According to DFT-r2SCAN, zirconium(IV) carbide (space group No. 225) (in shear on (110) along [1-10], other stresses relaxed) (remark: past the first instability in r2SCAN) has an interatomic distance of the most elongated Zr-C neighbor pair at 14% applied shear strain of 2.561 Å, an interatomic distance of the most elongated Zr-C neighbor pair at 17.5% applied shear strain of 2.624 Å, an interatomic distance of the most elongated Zr-C neighbor pair at 21% applied shear strain of 2.690 Å, an interatomic distance of the most elongated Zr-C neighbor pair at 24.5% applied shear strain of 2.758 Å, an interatomic distance of the most elongated Zr-C neighbor pair at 28% applied shear strain of 2.826 Å and an interatomic distance of the most elongated Zr-C neighbor pair at 31.5% applied shear strain of 2.897 Å.